DFT results

According to r²SCAN+rVV10, KLiPb2Br6 (R3) has an electric field gradient Vzz at K of 0.72 ×10²¹ V/m², a ηQ(K) of 0.00, a K quadrupolar coupling constant CQ (absolute value) of 1.05 MHz, a position of the highest-frequency peak in the potassium NQR spectrum of 0.524 MHz and an electric field gradient Vzz at Li of 0.00 ×10²¹ V/m². At the r2SCAN level, Heusler Co2TiAl (Fm-3m) shows an atomic volume of 12.3 A^3/atom. According to r²SCAN+rVV10, KNaPaBr6 (P-31c) has a net magnetic moment μ of 0.11 μB per atom. According to r2SCAN, Li2Ag2HgF6 (C2/m) has a shortest Li–F distance of 2.00 Å, a shortest Hg–F distance of 2.30 Å and a shortest Ag–F distance of 2.36 Å. At the r2SCAN level, KCd2P3O10 (P21/m) shows a potassium 3p occupation number per atom of 6.0, a VBM-referenced center of mass of the occupied K 3p partial DOS of -11.03 eV, a cadmium 4d occupation number per atom of 10, a VBM-referenced center of mass of the occupied Cd 4d partial DOS of -5.83 eV, a phosphorus 3p occupation number per atom of 1.1 and a VBM-referenced center of mass of the occupied P 3p partial DOS of -5.41 eV. According to r²SCAN shifted to the HSE06 gap, triclinic CaSi2O5 has a refractive index n at 11° from [100] (λ = 589 nm) of 1.71, a refractive index n for 589 nm light polarised at 36° to the c axis of 1.72 and a n(589 nm) at 53° from the b axis of 1.74. At the r2SCAN level, VMo2CoP4 (P-3m1) shows an average Bader charge of V of 1.19 e, an average Bader charge of Mo of 0.85 e, an average Bader charge of Co of 0.20 e and an average Bader charge of P of -0.77 e. According to r2SCAN, La2Ni4GaSb3 (P-4m2) has an antimony 5p occupation number per atom of 3.5 and an occupied Sb 5p band centre relative to EF of -3.68 eV. According to r2SCAN, Na3Ag3CuF8 (C2/m) has a net magnetic moment μ of 0.07 μB per atom. According to r²SCAN+rVV10, KIBr4 (I4/mcm) has a calculated electronic band gap of 2.02 eV. According to r²SCAN+rVV10 shifted to the HSE06 gap, BaAgPuS3 (Cmcm) has a n∞ of 2.49, an ε_inf of 6.19, an index of refraction at 589 nm of 2.86, an optical birefringence (λ → ∞) of 0.153, a Δn(589 nm) of 0.588 and a direct absorption onset at α = 1 μm⁻¹ of 1.89 eV. At the r2SCAN level, Ni12CuSn3 (P4/mmm) shows a magnetic moment at the Cu site of 0.04 μ_B.